Relaxed structures from a DFT study of interstitial F at the Ga core of the Lomer edge dislocation in GaAs (F-43m)

They can include metastable forms and reference structures, such as a clean host or a free molecule. Learned potentials proposed many of the starting structures, and made any amorphous part.

The defect in the dipole's cell (As280FGa280, charge -1), relaxed in r2SCAN:
561
Lattice="19.9079 -20.1493 -2.0116 19.9108 20.1493 1.9971 0 0 16.0337" pbc="T T T"
Ga 19.942 -18.004 -0.01
As 22.054 -16.571 -0.014
As 18.084 -16.49 -0.006
Ga 24.441 -12.291 -0.012
Ga 20.455 -12.243 -0.008
Ga 16.548 -12.141 -0.008
Ga 12.632 -11.983 -0.005
As 26.512 -10.893 -0.012
As 18.537 -10.756 -0.008
As 22.466 -10.811 -0.009
As 10.615 -10.676 -0.004
As 14.638 -10.678 -0.006
Ga 8.634 -6.684 -0.003
Ga 12.593 -6.667 -0.005
Ga 16.507 -6.568 -0.006
Ga 20.381 -6.477 -0.008
Ga 24.394 -6.466 -0.01
Ga 28.483 -6.393 -0.011
Ga 32.555 -6.394 -0.012
As 10.604 -5.351 -0.004
As 6.718 -5.242 -0.003
As 14.508 -5.229 -0.005
As 18.363 -5.04 -0.007
As 22.328 -5.028 -0.009
As 26.369 -4.979 -0.008
As 34.667 -4.981 -0.015
As 30.518 -4.877 -0.012
Ga 9.489 -1.341 -0.004
Ga 11.925 -1.296 -0.004
Ga 5.056 -1.102 -0.002
Ga 1.415 -0.768 0
Ga 15.698 -0.823 -0.006
Ga 19.704 -0.742 -0.008
Ga 23.74 -0.698 -0.006
Ga 37.267 -0.704 -0.016
Ga 27.796 -0.627 -0.011
Ga 33.234 -0.63 -0.012
As 19.544 -19.402 1.994
Ga 18.306 -15.081 1.998
Ga 22.263 -15.144 1.991
As 20.343 -13.663 1.996
As 24.354 -13.749 1.988
As 16.477 -13.517 1.997
Ga 18.538 -9.362 1.996
Ga 22.47 -9.364 1.996
Ga 26.506 -9.402 1.993
Ga 30.523 -9.4 1.995
Ga 10.616 -9.336 2
Ga 14.627 -9.331 1.997
As 8.604 -8.021 2.002
As 12.621 -8.012 1.997
As 16.582 -7.936 1.998
As 20.479 -7.902 1.996
As 24.474 -7.928 1.995
As 28.505 -7.89 1.993
Ga 10.593 -4.023 2.005
Ga 6.833 -3.878 1.988
Ga 14.406 -3.877 2.005
Ga 18.173 -3.627 1.998
Ga 22.142 -3.595 1.995
Ga 26.235 -3.519 1.996
Ga 34.794 -3.522 1.991
Ga 30.517 -3.374 1.993
As 8.764 -2.482 2.016
As 12.446 -2.539 2.024
As 16.118 -2.217 1.999
As 20.056 -2.147 1.997
As 24.067 -2.119 1.998
As 36.96 -2.123 1.99
As 28.22 -2.013 1.993
As 32.811 -2.014 1.994
Ga 13.09 1.909 2.012
Ga 4.053 2.073 2.007
Ga 17.192 2.1 1.998
Ga 21.199 2.147 1.999
Ga 25.11 2.214 1.994
Ga 35.94 2.213 1.991
Ga 28.789 2.672 1.997
Ga 32.259 2.67 1.99
As 10.699 3.198 2.034
As 6.271 3.442 1.986
As 15.008 3.476 2
As 19.105 3.586 2
As 23.058 3.657 1.995
As 26.767 3.931 1.996
As 34.282 3.93 1.991
As 30.525 4.271 1.993
Ga 8.606 7.726 2.005
Ga 12.639 7.734 2.005
Ga 16.707 7.861 2.001
Ga 20.69 7.908 1.996
Ga 24.592 8.006 1.996
Ga 28.511 8.165 1.994
As 10.619 9.243 2.002
As 14.636 9.262 2.002
As 18.677 9.34 1.997
As 22.606 9.397 1.997
As 26.502 9.468 1.995
Ga 24.622 13.575 1.995
Ga 16.732 13.678 1.999
Ga 20.738 13.656 1.997
As 18.796 15.113 1.998
As 22.753 15.087 1.995
As 5.041 -2.303 2.081
Ga 8.353 2.065 2.116
Ga 19.945 -18 3.999
As 22.044 -16.565 3.997
As 18.085 -16.491 4.002
Ga 24.44 -12.292 3.995
Ga 20.454 -12.243 4
Ga 16.547 -12.14 4.001
Ga 12.632 -11.982 4.004
As 26.51 -10.893 3.997
As 18.537 -10.755 4
As 22.466 -10.811 3.999
As 10.615 -10.675 4.005
As 14.637 -10.676 4.002
Ga 8.63 -6.682 4.008
Ga 12.597 -6.671 4
Ga 16.51 -6.57 4.004
Ga 20.382 -6.478 4.001
Ga 24.394 -6.466 3.999
Ga 28.483 -6.392 3.998
Ga 32.555 -6.392 3.998
As 10.607 -5.36 4.006
As 6.727 -5.224 4.005
As 14.511 -5.232 4.009
As 18.364 -5.041 4.002
As 22.328 -5.028 3.999
As 26.369 -4.979 4.001
As 34.669 -4.98 3.995
As 30.519 -4.876 3.997
Ga 9.419 -1.214 4.021
Ga 11.851 -1.235 4.011
Ga 1.516 -0.751 4.009
Ga 5.544 -0.8 4.014
Ga 15.696 -0.826 4.005
Ga 19.703 -0.741 4.001
Ga 23.74 -0.698 4.002
Ga 37.303 -0.699 3.992
Ga 27.795 -0.627 3.998
Ga 33.247 -0.628 3.997
As 13.497 0.528 4.012
As 7.773 0.551 3.996
As 3.664 0.695 4.014
As 17.563 0.698 4.002
As 21.594 0.747 4.003
As 25.613 0.838 3.998
As 35.435 0.84 3.996
As 29.279 1.335 4
As 31.768 1.334 3.994
Ga 10.65 4.693 4.047
Ga 6.412 4.901 4
Ga 14.839 4.916 4.009
Ga 18.888 5.008 4.005
Ga 22.838 5.065 4
Ga 26.678 5.301 4
Ga 34.374 5.301 3.995
Ga 30.527 5.569 3.997
As 8.587 6.217 4.008
As 12.674 6.24 4.017
As 16.801 6.411 4.006
As 20.805 6.49 4.001
As 24.663 6.632 4.001
As 28.517 6.833 3.998
As 32.536 6.834 3.997
Ga 14.632 10.749 4.007
Ga 18.665 10.782 4.003
Ga 22.6 10.787 4.002
Ga 26.511 10.812 3.999
As 16.662 12.221 4.004
As 20.654 12.24 4.004
As 24.558 12.213 4.001
As 12.63 12.26 4.005
Ga 18.967 16.541 4.006
Ga 22.899 16.461 4.029
As 21.049 17.983 4.01
As 19.549 -19.401 6.003
Ga 18.305 -15.082 6.006
Ga 22.259 -15.142 6.002
As 20.34 -13.661 6.005
As 24.347 -13.742 6.002
As 16.477 -13.517 6.005
Ga 18.54 -9.363 6.006
Ga 22.471 -9.366 6.005
Ga 26.505 -9.402 6
Ga 30.521 -9.4 6.002
Ga 10.617 -9.334 6.009
Ga 14.627 -9.331 6.006
As 8.605 -8.02 6.012
As 12.622 -8.012 6.006
As 16.584 -7.937 6.008
As 20.48 -7.904 6.005
As 24.474 -7.928 6.003
As 28.504 -7.889 6.001
Ga 10.616 -4.026 6.01
Ga 6.847 -3.859 6.008
Ga 14.397 -3.864 6.008
Ga 18.174 -3.627 6.007
Ga 22.143 -3.595 6.004
Ga 26.236 -3.518 6.005
Ga 34.806 -3.518 5.998
Ga 30.521 -3.372 6.002
As 8.793 -2.505 6.008
As 12.445 -2.517 6.012
As 5.123 -2.212 6.009
As 16.12 -2.217 6.009
As 20.057 -2.146 6.005
As 24.067 -2.119 6.007
As 36.979 -2.118 5.997
As 28.221 -2.012 6.002
As 32.821 -2.012 6.002
Ga 8.19 1.924 6.016
Ga 13.057 1.917 6.012
Ga 4.056 2.106 6.017
Ga 17.185 2.101 6.006
Ga 21.197 2.147 6.007
Ga 25.11 2.214 6.003
Ga 35.944 2.215 6
Ga 28.79 2.671 6.005
Ga 32.26 2.67 5.998
As 10.626 3.117 6.011
As 6.245 3.47 6.012
As 14.997 3.47 6.009
As 19.101 3.585 6.008
As 23.057 3.656 6.004
As 26.768 3.93 6.004
As 34.283 3.929 5.999
As 30.525 4.27 6.001
Ga 8.601 7.723 6.011
Ga 12.641 7.737 6.019
Ga 16.707 7.862 6.011
Ga 20.691 7.909 6.006
Ga 24.594 8.006 6.005
Ga 28.511 8.166 6.002
As 10.616 9.241 6.01
As 14.637 9.265 6.014
As 18.678 9.341 6.007
As 22.607 9.397 6.007
As 26.503 9.469 6.004
Ga 24.638 13.584 6.003
Ga 16.735 13.681 6.009
Ga 20.737 13.652 6.016
As 18.8 15.115 6.012
As 22.753 15.078 6.031
Ga 19.945 -18 8.007
As 22.044 -16.565 8.007
As 18.085 -16.49 8.011
Ga 24.44 -12.292 8.009
Ga 20.454 -12.243 8.011
Ga 16.547 -12.14 8.009
Ga 12.632 -11.983 8.012
As 26.51 -10.892 8.004
As 18.538 -10.757 8.01
As 22.466 -10.811 8.011
As 10.616 -10.675 8.013
As 14.637 -10.676 8.011
Ga 8.632 -6.675 8.014
Ga 12.6 -6.672 8.012
Ga 16.507 -6.565 8.011
Ga 20.383 -6.478 8.009
Ga 24.395 -6.466 8.007
Ga 28.485 -6.392 8.006
Ga 32.559 -6.391 8.005
As 10.614 -5.36 8.013
As 6.728 -5.22 8.014
As 14.509 -5.226 8.011
As 18.365 -5.041 8.01
As 22.329 -5.028 8.008
As 26.37 -4.979 8.009
As 34.675 -4.978 8.002
As 30.522 -4.876 8.006
Ga 9.407 -1.23 8.013
Ga 11.841 -1.235 8.013
Ga 5.554 -0.816 8.014
Ga 15.689 -0.821 8.011
Ga 1.532 -0.737 8.017
Ga 19.701 -0.741 8.009
Ga 23.739 -0.698 8.011
Ga 37.31 -0.696 8
Ga 27.795 -0.627 8.006
Ga 33.251 -0.627 8.005
As 7.756 0.534 8.014
As 13.488 0.531 8.012
As 3.678 0.697 8.016
As 17.56 0.698 8.009
As 21.592 0.747 8.011
As 25.612 0.838 8.007
As 35.439 0.84 8.004
As 29.28 1.334 8.009
As 31.769 1.334 8.002
Ga 10.623 4.644 8.013
Ga 6.408 4.919 8.014
Ga 14.831 4.915 8.011
Ga 18.885 5.007 8.012
Ga 22.837 5.065 8.008
Ga 26.678 5.3 8.008
Ga 34.374 5.3 8.003
Ga 30.527 5.569 8.005
As 8.586 6.214 8.013
As 12.655 6.219 8.012
As 16.796 6.407 8.012
As 20.804 6.489 8.009
As 24.664 6.631 8.009
As 28.517 6.833 8.006
As 32.536 6.834 8.005
Ga 14.636 10.754 8.014
Ga 18.667 10.782 8.014
Ga 22.606 10.791 8.01
Ga 26.513 10.812 8.009
As 16.666 12.223 8.013
As 20.657 12.239 8.019
As 24.564 12.217 8.009
As 12.631 12.261 8.013
Ga 22.97 16.527 8.01
Ga 18.993 16.553 8.012
As 21.083 18.001 8.013
As 19.544 -19.402 10.011
Ga 18.305 -15.081 10.014
Ga 22.263 -15.144 10.013
As 20.343 -13.663 10.016
As 24.354 -13.749 10.015
As 16.477 -13.516 10.014
Ga 18.539 -9.363 10.013
Ga 22.47 -9.364 10.014
Ga 26.506 -9.402 10.009
Ga 30.523 -9.4 10.007
Ga 10.617 -9.334 10.016
Ga 14.627 -9.331 10.016
As 8.605 -8.02 10.015
As 12.622 -8.012 10.018
As 16.584 -7.937 10.013
As 20.479 -7.902 10.014
As 24.475 -7.928 10.012
As 28.505 -7.889 10.009
Ga 10.615 -4.026 10.016
Ga 6.847 -3.859 10.019
Ga 14.397 -3.864 10.015
Ga 18.174 -3.627 10.014
Ga 22.143 -3.595 10.012
Ga 26.236 -3.518 10.013
Ga 34.805 -3.518 10.006
Ga 30.521 -3.372 10.009
As 8.793 -2.505 10.017
As 12.445 -2.517 10.014
As 5.123 -2.212 10.02
As 16.12 -2.216 10.013
As 20.057 -2.146 10.013
As 24.067 -2.119 10.015
As 36.979 -2.118 10.004
As 28.221 -2.012 10.01
As 32.821 -2.013 10.009
Ga 8.19 1.924 10.012
Ga 13.057 1.917 10.011
Ga 4.056 2.106 10.016
Ga 17.184 2.101 10.013
Ga 21.197 2.147 10.015
Ga 25.11 2.214 10.011
Ga 35.944 2.215 10.008
Ga 28.79 2.671 10.013
Ga 32.26 2.671 10.006
As 10.626 3.117 10.014
As 6.245 3.47 10.017
As 14.996 3.47 10.013
As 19.101 3.584 10.016
As 23.057 3.657 10.012
As 26.768 3.93 10.012
As 34.283 3.929 10.007
As 30.525 4.27 10.01
Ga 8.601 7.723 10.014
Ga 12.64 7.736 10.007
Ga 16.705 7.859 10.015
Ga 20.692 7.909 10.012
Ga 24.594 8.005 10.013
Ga 28.512 8.166 10.01
As 10.616 9.241 10.015
As 14.637 9.264 10.014
As 18.676 9.336 10.013
As 22.609 9.397 10.013
As 26.503 9.467 10.011
Ga 24.642 13.588 10.012
Ga 16.743 13.685 10.016
Ga 20.76 13.675 10.014
As 18.811 15.122 10.015
As 22.782 15.113 10.013
Ga 19.942 -18.004 12.015
As 22.054 -16.572 12.017
As 18.084 -16.49 12.018
Ga 24.441 -12.291 12.016
Ga 20.454 -12.242 12.019
Ga 16.547 -12.141 12.018
Ga 12.632 -11.983 12.02
As 26.512 -10.893 12.013
As 18.537 -10.755 12.018
As 22.467 -10.811 12.018
As 10.616 -10.675 12.02
As 14.637 -10.676 12.02
Ga 8.629 -6.682 12.02
Ga 12.597 -6.671 12.023
Ga 16.51 -6.57 12.017
Ga 20.382 -6.476 12.017
Ga 24.395 -6.466 12.015
Ga 28.484 -6.392 12.014
Ga 32.556 -6.393 12.012
As 10.607 -5.36 12.02
As 6.727 -5.224 12.023
As 14.511 -5.232 12.014
As 18.363 -5.04 12.018
As 22.329 -5.028 12.016
As 26.369 -4.979 12.018
As 34.669 -4.981 12.008
As 30.52 -4.876 12.013
Ga 9.419 -1.214 12.004
Ga 11.851 -1.235 12.014
Ga 1.516 -0.751 12.024
Ga 5.544 -0.8 12.015
Ga 15.696 -0.826 12.017
Ga 19.703 -0.741 12.017
Ga 23.74 -0.698 12.019
Ga 37.302 -0.699 12.009
Ga 27.795 -0.627 12.014
Ga 33.247 -0.628 12.013
As 13.497 0.528 12.011
As 7.773 0.551 12.032
As 3.663 0.695 12.018
As 17.562 0.698 12.017
As 21.593 0.747 12.019
As 25.613 0.838 12.015
As 35.435 0.84 12.012
As 29.279 1.335 12.017
As 31.768 1.335 12.011
Ga 10.65 4.692 11.978
Ga 6.412 4.901 12.029
Ga 14.838 4.915 12.014
Ga 18.888 5.007 12.019
Ga 22.838 5.065 12.016
Ga 26.679 5.301 12.016
Ga 34.374 5.301 12.011
Ga 30.527 5.569 12.014
As 8.586 6.217 12.019
As 12.674 6.239 12.008
As 16.8 6.409 12.02
As 20.806 6.489 12.016
As 24.664 6.631 12.017
As 28.517 6.833 12.015
As 32.536 6.834 12.013
Ga 14.633 10.749 12.019
Ga 18.666 10.781 12.013
Ga 22.606 10.79 12.017
Ga 26.512 10.812 12.014
As 16.663 12.22 12.017
As 20.656 12.238 12.008
As 24.563 12.217 12.015
As 12.632 12.26 12.02
Ga 22.97 16.527 12.016
Ga 18.993 16.552 12.019
As 21.083 18.001 12.015
As 5.041 -2.303 13.948
Ga 8.353 2.066 13.911
As 19.48 -19.395 14.019
Ga 18.307 -15.083 14.023
Ga 22.265 -15.144 14.019
As 20.344 -13.664 14.022
As 24.356 -13.749 14.018
As 16.478 -13.518 14.022
Ga 18.539 -9.362 14.022
Ga 22.47 -9.363 14.021
Ga 26.507 -9.403 14.017
Ga 30.523 -9.4 14.018
Ga 10.616 -9.336 14.025
Ga 14.627 -9.331 14.025
As 8.604 -8.021 14.025
As 12.621 -8.012 14.027
As 16.582 -7.936 14.023
As 20.479 -7.902 14.022
As 24.475 -7.929 14.02
As 28.505 -7.889 14.018
Ga 10.593 -4.022 14.021
Ga 6.833 -3.878 14.039
Ga 14.406 -3.878 14.018
Ga 18.173 -3.627 14.023
Ga 22.142 -3.595 14.02
Ga 26.235 -3.518 14.022
Ga 34.794 -3.522 14.013
Ga 30.517 -3.374 14.017
As 8.764 -2.482 14.009
As 12.447 -2.539 14.002
As 16.117 -2.216 14.023
As 20.056 -2.146 14.021
As 24.067 -2.119 14.023
As 36.96 -2.123 14.01
As 28.22 -2.013 14.018
As 32.812 -2.014 14.016
Ga 13.09 1.909 14.012
Ga 4.053 2.073 14.025
Ga 17.192 2.1 14.021
Ga 21.199 2.146 14.023
Ga 25.11 2.213 14.02
Ga 35.94 2.213 14.017
Ga 28.789 2.672 14.021
Ga 32.259 2.67 14.015
As 10.699 3.199 13.992
As 6.27 3.442 14.043
As 15.008 3.476 14.022
As 19.105 3.586 14.024
As 23.058 3.657 14.021
As 26.767 3.931 14.021
As 34.282 3.93 14.015
As 30.525 4.27 14.018
Ga 8.606 7.726 14.021
Ga 12.639 7.734 14.02
Ga 16.707 7.861 14.023
Ga 20.691 7.908 14.02
Ga 24.594 8.006 14.021
Ga 28.511 8.166 14.019
As 10.619 9.243 14.024
As 14.636 9.262 14.024
As 18.678 9.34 14.02
As 22.607 9.396 14.02
As 26.503 9.469 14.019
Ga 24.638 13.584 14.021
Ga 16.734 13.679 14.021
Ga 20.737 13.652 14.011
As 18.799 15.114 14.018
As 22.753 15.077 13.994
F 6.562 0.227 16.03
As 13.497 0.532 16.029
As 3.513 0.698 16.033
As 17.565 0.698 16.026
As 21.594 0.747 16.028
As 8.425 0.803 16.03
As 25.613 0.838 16.024
As 35.411 0.843 16.021
As 29.275 1.337 16.026
As 31.762 1.335 16.019
Ga 10.641 4.692 16.03
Ga 6.422 4.911 16.031
Ga 14.84 4.915 16.028
Ga 18.888 5.007 16.028
Ga 22.838 5.065 16.025
Ga 26.678 5.301 16.025
Ga 34.374 5.3 16.02
Ga 30.527 5.569 16.022
As 8.59 6.224 16.03
As 12.672 6.235 16.029
As 16.801 6.41 16.029
As 20.805 6.491 16.025
As 24.664 6.632 16.025
As 28.517 6.833 16.023
As 32.536 6.834 16.021
Ga 14.632 10.748 16.03
Ga 18.665 10.782 16.025
Ga 22.6 10.787 16.024
Ga 26.511 10.812 16.024
As 16.661 12.22 16.026
As 20.654 12.24 16.023
As 24.558 12.213 16.022
As 12.63 12.26 16.029
Ga 18.967 16.54 16.024
Ga 22.898 16.461 15.996
As 21.048 17.983 16.018
